{"compound": "amorphous Ga-Zn oxide (Ga:Zn = 1:2)", "system": "O atom (bonded to 1 Ga and 3 Zn at 1.91 to 2.21 Å), defect-free, quenched sample 5", "method": "r²SCAN with semicore states", "remark": "such values missed their lab check; a learned potential made the glass", "C_Q (e²qQ/h) of ¹⁷O [MHz]": 3.39}
{"compound": "amorphous ternary oxide containing gallium and zinc in a mole ratio of 2 to 1", "system": "O atom (bonded to 2 Ga and 1 Zn at 1.84 to 1.97 Å), pristine, quenched model 8", "method": "LAK on r²SCAN geometries", "remark": "such values missed their lab check; a learned potential made the glass", "C_Q (e²qQ/h) of ¹⁷O [MHz]": 4.87}
{"compound": "amorphous ternary oxide containing indium and zinc in a mole ratio of 5 to 1", "system": "O atom (bonded to 2 In and 1 Zn; 2.90 Å from the defect) at an O vacancy (charge 0; the missing O was bonded to 2 In and 2 Zn; nearest metals In at 1.6 Å, Zn at 1.9 Å, In at 2.2 Å, Zn at 2.7 Å and In at 3.8 Å)", "method": "LAK on r²SCAN geometries", "remark": "such values missed their lab check; a learned potential made the glass; it may ionize in a larger cell", "C_Q (e²qQ/h) of ¹⁷O [MHz]": 4.67}
{"compound": "amorphous Ga2O3", "system": "O atom (bonded to 3 Ga; 2.75 Å from the defect) at an O vacancy holding two H (charge +2; as one H on metal and a hydroxyl; the missing O was bonded to 3 Ga; nearest metals Ga at 1.8 Å, Ga at 1.9 Å, Ga at 2.3 Å, Ga at 3.0 Å and Ga at 3.7 Å)", "method": "HSE06 on r²SCAN geometries", "remark": "such values missed their lab check; a learned potential made the glass", "C_Q (e²qQ/h) of ¹⁷O [MHz]": 5.03}
{"compound": "amorphous ternary oxide containing gallium and zinc in a mole ratio of 1 to 5", "system": "O atom (bonded to 1 Ga and 2 Zn; 3.27 Å from the defect) at interstitial H (charge +1; as a hydroxyl; nearest metals Zn at 2.4 Å, Zn at 2.5 Å, Zn at 2.5 Å, Zn at 2.6 Å and Zn at 2.8 Å)", "method": "r2SCAN meta-GGA", "remark": "such values missed their lab check; a learned potential made the glass; includes a lasting rearrangement of the glass", "C_Q (e²qQ/h) of ¹⁷O [MHz]": 3.67, "electric-field-gradient (EFG) asymmetry η": 0.39}
{"compound": "amorphous InGaZnO_x (In/Ga/Zn molar ratio 1/1/4)", "system": "O atom (bonded to 1 In, 1 Ga and 1 Zn at 1.85 to 2.11 Å), pristine, quenched model 5", "method": "LAK on r²SCAN geometries", "remark": "such values missed their lab check; a learned potential made the glass", "C_Q (e²qQ/h) of ¹⁷O [MHz]": 4.49}
{"compound": "amorphous ternary oxide containing indium and zinc in a mole ratio of 1 to 2", "system": "O atom (bonded to 1 In and 3 Zn at 1.97 to 2.44 Å), pristine, quenched model 3", "method": "r²SCAN with semicore states", "remark": "such values missed their lab check; a learned potential made the glass", "C_Q (e²qQ/h) of ¹⁷O [MHz]": 2.68}
{"compound": "amorphous In-Ga-Zn oxide (In:Ga:Zn = 5:1:6)", "system": "O atom (bonded to 2 In and 1 Zn; 3.57 Å from the defect) at an O vacancy (charge +2; the missing O was bonded to 1 In and 3 Zn; nearest metals Zn at 2.2 Å, In at 2.3 Å, Zn at 2.3 Å, Zn at 2.9 Å and Zn at 3.7 Å)", "method": "LAK on r²SCAN geometries", "remark": "such values missed their lab check; a learned potential made the glass; includes a lasting rearrangement of the glass", "C_Q (e²qQ/h) of ¹⁷O [MHz]": 3.82}
{"compound": "amorphous ternary oxide containing gallium and zinc in a mole ratio of 5 to 1", "system": "O atom (bonded to 3 Ga at 1.88 to 1.94 Å), pristine, quenched model 3", "method": "LAK on r²SCAN geometries", "remark": "such values missed their lab check; a learned potential made the glass", "C_Q (e²qQ/h) of ¹⁷O [MHz]": 5.10}
{"compound": "amorphous Ga-Zn oxide (Ga:Zn = 1:1)", "system": "O atom (bonded to 1 Ga and 3 Zn; 2.84 Å from the defect) at interstitial H (charge -1; as H on metal; nearest metals Ga at 1.6 Å, Zn at 2.1 Å, Ga at 2.9 Å, Zn at 3.0 Å and Zn at 3.3 Å)", "method": "HSE06 on r²SCAN geometries", "remark": "such values missed their lab check; a learned potential made the glass; usually not the lowest form at this charge", "C_Q (e²qQ/h) of ¹⁷O [MHz]": 2.49}
{"compound": "amorphous InGaZnO_x (In/Ga/Zn molar ratio 3/2/1)", "system": "O atom (bonded to 1 In, 1 Ga and 1 Zn; 2.57 Å from the defect) at an O vacancy holding two H (charge +2; as one H on metal and a hydroxyl; the missing O was bonded to 2 In, 1 Ga and 1 Zn; nearest metals Zn at 1.8 Å, Ga at 1.9 Å, In at 2.8 Å, In at 2.8 Å and In at 3.2 Å)", "method": "LAK on r²SCAN geometries", "remark": "such values missed their lab check; a learned potential made the glass", "C_Q (e²qQ/h) of ¹⁷O [MHz]": 3.02}
{"compound": "amorphous InGaZnO_x (In/Ga/Zn molar ratio 1/3/6)", "system": "O atom (bonded to 2 Ga and 1 Zn; 1.97 Å from the defect) at an O vacancy (charge +2; the missing O was bonded to 1 Ga and 2 Zn; nearest metals Zn at 2.3 Å, Zn at 2.4 Å, Zn at 2.9 Å, Ga at 3.0 Å and Ga at 3.1 Å)", "method": "HSE06 on r²SCAN geometries", "remark": "such values missed their lab check; a learned potential made the glass; includes a lasting rearrangement of the glass", "C_Q (e²qQ/h) of ¹⁷O [MHz]": 4.08}
{"compound": "amorphous In-Ga-Zn oxide (In:Ga:Zn = 3:1:1)", "system": "O atom (bonded to 2 In and 1 Ga; to 3 In and 1 Ga without the defect; 3.05 Å from the defect) at an O vacancy holding one H (charge +1; as H on metal; the missing O was bonded to 1 In and 2 Ga; nearest metals Ga at 1.9 Å, Ga at 2.2 Å, In at 2.8 Å, In at 3.4 Å and In at 3.5 Å)", "method": "LAK on r²SCAN geometries", "remark": "such values missed their lab check; a learned potential made the glass", "C_Q (e²qQ/h) of ¹⁷O [MHz]": 3.45}
{"compound": "amorphous InGaZnO_x (In/Ga/Zn molar ratio 2/3/1)", "system": "O atom (bonded to 3 In and 1 Zn; 3.81 Å from the defect) at an O vacancy holding one H (charge +1; as H on metal; the missing O was bonded to 3 In and 1 Ga; nearest metals In at 2.3 Å, In at 2.4 Å, Ga at 2.4 Å, In at 2.5 Å and Ga at 2.8 Å)", "method": "HSE06 on r²SCAN geometries", "remark": "such values missed their lab check; a learned potential made the glass", "C_Q (e²qQ/h) of ¹⁷O [MHz]": 2.69}
{"compound": "a-InGaZnO4 cooled at a rate of 270 × 10¹² K/s", "system": "O atom (bonded to 1 In, 1 Ga and 1 Zn; 2.46 Å from the defect) at an O vacancy with one H 2.3 Å away (charge -1; as H on metal; the missing O was bonded to 2 In and 2 Zn; the metals nearest to the vacant site are Zn at 1.6 Å, In at 1.8 Å, Zn at 1.9 Å, In at 2.3 Å and Ga at 3.4 Å)", "method": "LAK on r²SCAN geometries", "remark": "such values missed their lab check; a learned potential made the glass; it may ionize in a larger cell; metals trap two of the electrons, and in HSE06 such forms are almost never as stable as charge +1; the sign means little, as η is near 1", "C_Q (e²qQ/h) of ¹⁷O [MHz]": -3.18}
{"compound": "amorphous In-Ga oxide (In:Ga = 2:1)", "system": "O atom (bonded to 2 In and 1 Ga at 1.90 to 2.21 Å), defect-free, quenched sample 3", "method": "r²SCAN with semicore states", "remark": "such values missed their lab check; a learned potential made the glass", "C_Q (e²qQ/h) of ¹⁷O [MHz]": 4.53}
{"compound": "amorphous InGaZnO_x (In/Ga/Zn molar ratio 2/1/3)", "system": "O atom (bonded to 1 In and 3 Zn; 3.31 Å from the defect) at interstitial H (charge +1; as a hydroxyl; nearest metals Ga at 2.4 Å, In at 2.5 Å, Zn at 2.6 Å, Zn at 2.7 Å and In at 3.2 Å)", "method": "HSE06 on r²SCAN geometries", "remark": "such values missed their lab check; a learned potential made the glass; includes a lasting rearrangement of the glass", "C_Q (e²qQ/h) of ¹⁷O [MHz]": -2.05}
{"compound": "amorphous InGaZnO_x (In/Ga/Zn molar ratio 1/3/2)", "system": "O atom (bonded to 2 In and 1 Ga at 1.87 to 2.23 Å), pristine, quenched model 8", "method": "r²SCAN with semicore states", "remark": "such values missed their lab check; a learned potential made the glass", "C_Q (e²qQ/h) of ¹⁷O [MHz]": 5.73}
{"compound": "amorphous ternary oxide containing indium and gallium in a mole ratio of 1 to 2", "system": "O atom (neighbours Ga at 1.86 Å (which has 4 O), Ga at 1.89 Å (5 O), In at 2.10 Å (5 O); 2.72 Å from the defect) at an O vacancy (charge 0; the missing O was bonded to 2 Ga; nearest metals Ga at 1.6 Å, Ga at 1.7 Å, Ga at 2.6 Å, In at 3.3 Å and In at 3.5 Å)", "method": "HSE06 on r²SCAN geometries", "remark": "such values missed their lab check; a learned potential made the glass", "C_Q (e²qQ/h) of ¹⁷O [MHz]": 5.64, "electric-field-gradient (EFG) asymmetry η": 0.52}
{"compound": "amorphous InGaZnO_x (In/Ga/Zn molar ratio 4/1/1)", "system": "O atom (bonded to 1 In, 1 Ga and 2 Zn; 2.77 Å from the defect) at an O vacancy with one H 2.6 Å away (charge -1; as H on metal; the missing O was bonded to 3 In and 1 Zn; the metals nearest to the vacant site are Ga at 1.7 Å, In at 1.7 Å, In at 2.5 Å, In at 2.9 Å and Zn at 3.2 Å)", "method": "LAK on r²SCAN geometries", "remark": "such values missed their lab check; a learned potential made the glass; metals trap two of the electrons, and in HSE06 such forms are almost never as stable as charge +1", "C_Q (e²qQ/h) of ¹⁷O [MHz]": -2.19}
{"compound": "amorphous In-Ga-Zn oxide (In:Ga:Zn = 1:1:2)", "system": "O atom (bonded to 1 In, 1 Ga and 2 Zn; 3.94 Å from the defect) at an O vacancy holding one H (charge +1; as H on metal; the missing O was bonded to 1 In and 2 Zn; nearest metals Zn at 1.9 Å, Zn at 1.9 Å, In at 2.8 Å, Ga at 3.2 Å and Ga at 3.4 Å)", "method": "LAK on r²SCAN geometries", "remark": "such values missed their lab check; a learned potential made the glass", "C_Q (e²qQ/h) of ¹⁷O [MHz]": -2.88}
{"compound": "amorphous ternary oxide containing indium and gallium in a mole ratio of 1 to 1", "system": "O atom (bonded to 3 In and 1 Ga; 3.93 Å from the defect) at interstitial H (charge +1; as a hydroxyl; nearest metals In at 2.5 Å, Ga at 2.5 Å, Ga at 2.7 Å, Ga at 3.1 Å and Ga at 3.1 Å)", "method": "LAK on r²SCAN geometries", "remark": "such values missed their lab check; a learned potential made the glass; includes a lasting rearrangement of the glass", "C_Q (e²qQ/h) of ¹⁷O [MHz]": -1.55}
{"compound": "amorphous ternary oxide containing indium and gallium in a mole ratio of 1 to 5", "system": "O atom (bonded to 3 Ga at 1.86 to 2.13 Å), pristine, quenched model 3", "method": "LAK on r²SCAN geometries", "remark": "such values missed their lab check; a learned potential made the glass", "C_Q (e²qQ/h) of ¹⁷O [MHz]": 5.39}
{"compound": "amorphous InGaZnO_x (In/Ga/Zn molar ratio 1/2/1)", "system": "O atom (bonded to 2 In and 2 Ga; 3.50 Å from the defect) at an O vacancy holding two H (charge 0; as two H on metals; the missing O was bonded to 2 In, 1 Ga and 1 Zn; nearest metals Zn at 2.1 Å, In at 2.2 Å, Ga at 2.3 Å, In at 2.4 Å and In at 3.3 Å)", "method": "HSE06 on r²SCAN geometries", "remark": "such values missed their lab check; a learned potential made the glass", "C_Q (e²qQ/h) of ¹⁷O [MHz]": 2.32}
{"compound": "amorphous In2O3", "system": "O atom (bonded to 4 In; 3.12 Å from the defect) at an O vacancy holding one H (charge +1; as H on metal; the missing O was bonded to 4 In; nearest metals In at 2.0 Å, In at 2.3 Å, In at 2.4 Å, In at 2.8 Å and In at 4.0 Å)", "method": "LAK on r²SCAN geometries", "remark": "such values missed their lab check; a learned potential made the glass", "C_Q (e²qQ/h) of ¹⁷O [MHz]": 3.01}
{"compound": "amorphous InGaZnO_x (In/Ga/Zn molar ratio 2/1/2)", "system": "O atom (bonded to 3 In at 2.04 to 2.07 Å), pristine, quenched model 5", "method": "r²SCAN with semicore states", "remark": "such values missed their lab check; a learned potential made the glass", "C_Q (e²qQ/h) of ¹⁷O [MHz]": 4.51}
{"compound": "amorphous InGaZnO_x (In/Ga/Zn molar ratio 1/4/1)", "system": "O atom (bonded to 3 In and 1 Ga; 2.94 Å from the defect) at interstitial H (charge -1; as a hydroxyl; nearest metals Ga at 2.5 Å, Zn at 2.7 Å, In at 2.7 Å, Ga at 3.0 Å and In at 3.0 Å)", "method": "r2SCAN meta-GGA", "remark": "such values missed their lab check; a learned potential made the glass; it may ionize in a larger cell; metals trap two of the electrons, and in HSE06 such forms are almost never as stable as charge +1; includes a lasting rearrangement of the glass", "C_Q (e²qQ/h) of ¹⁷O [MHz]": -2.37, "electric-field-gradient (EFG) asymmetry η": 0.72}
{"compound": "amorphous ternary oxide containing indium and zinc in a mole ratio of 1 to 3", "system": "O atom (bonded to 1 In and 3 Zn; 3.56 Å from the defect) at interstitial H (charge -1; as a hydroxyl; nearest metals Zn at 2.5 Å, Zn at 2.6 Å, Zn at 2.7 Å, Zn at 2.7 Å and In at 2.9 Å)", "method": "r2SCAN meta-GGA", "remark": "such values missed their lab check; a learned potential made the glass; it may ionize in a larger cell; metals trap two of the electrons, and in HSE06 such forms are almost never as stable as charge +1; includes a lasting rearrangement of the glass", "C_Q (e²qQ/h) of ¹⁷O [MHz]": 2.51, "electric-field-gradient (EFG) asymmetry η": 0.43}